DFT results

amorphous TiO₂ at a coverage of 4.1 OH/nm² after conversion of one O-H* site to O-Ru(CO)₃(tmm·H)* by Ru(tmm)(CO)₃ with no gaseous byproduct, reaction Ru(CO)3(tmm·H)* + H2 → RuH(CO)3* + tmm·H2, 1.46 nm² supercell, gas pressure 10 Pa by transition-state theory on rev-vdW-DF2//r²SCAN+rVV10 (remark: not checked against measurements; one patch of a glass that a learned potential made; with estimated vibrations) -> log10 of the forward rate constant from the adsorbed state (s⁻¹) at 250 °C 0.0
columbium (#229), H interstitial at the 1/2⟨111⟩ screw dislocation, dislocation with b = 1/2⟨111⟩ lying along ⟨111⟩, defect–image distance 8.5 Å along the line by r²SCAN on PBEsol geometries (remark: this method missed its lab check in other metals) -> defect–dislocation interaction energy, with attraction counted as positive 0.02 eV